First-principles data

[r2SCAN+SOC] Ag2HgBr4 (I-42m) (remark: doubtful: it includes the strain energy of another functional's geometry): formation energy = -0.58 eV per atom
[HSE06] AlPtRuTi (P4mm) (remark: doubtful: it includes the strain energy of another functional's geometry): formation energy = -1.09 eV per atom
[PBEsol] CuAgYLa (F-43m): formation energy = -0.18 eV per atom
[r2SCAN+rVV10] NiScSi3 (Cmmm): formation energy = -0.66 eV per atom
[PBEsol] Hg5CdMg4S2Se8 (Pm): formation energy = -0.65 eV per atom
[vdW-DF-cx] HfCs2Cl5I (I4mm): formation energy = -2.26 eV per atom
[r2SCAN+SOC] HgPdCs2Cl6 (I4/mmm) (remark: doubtful: it includes the strain energy of another functional's geometry): formation energy = -1.42 eV per atom
[PBEsol] Sn6NiCoFe4 (Immm): formation energy = -0.10 eV per atom
[HSE06] NiRuSi (P3m1): formation energy = -0.52 eV per atom
[PET-OMat-S (machine-learned potential)] Ni4Rh (I4/mmm): formation energy = 0.04 eV per atom
[PBEsol] SnGeC4Si2 (I-4): formation energy = 0.19 eV per atom
[r2SCAN] Sc4SbS2 (Cmcm): formation energy = -1.62 eV per atom
[PBEsol] PdF4 (I41md): formation energy = -1.19 eV per atom
[PET-MAD-S 1.6 (machine-learned potential)] Ru4Si3Ge3 (C222): formation energy = -0.43 eV per atom
[r2SCAN] CuZnRh3Lu3Mg (Pm): formation energy = -0.67 eV per atom
[LDA] InGeTe3 (R-3), sheet, 1 layer (remark: doubtful: it includes the strain energy of another functional's geometry): formation energy = -0.09 eV per atom